Calculated properties

At the r2SCAN meta-GGA level, TaN in P-62m, No. 189 (ε-phase, tensile loading axis [10-10], lateral and shear stresses relaxed) shows a length of the most stretched Ta–N bond at 12.5% tensile strain of 2.146 angstrom, a length of the most stretched Ta–N bond at 15% tensile strain of 2.166 angstrom, a length of the most stretched Ta–N bond at 17.5% tensile strain of 2.185 angstrom, a length of the most stretched Ta–N bond at 20% tensile strain of 2.198 angstrom, a length of the most stretched Ta–N bond at 22.5% tensile strain of 2.212 angstrom and a length of the most stretched Ta–N bond at 25% tensile strain of 2.209 angstrom.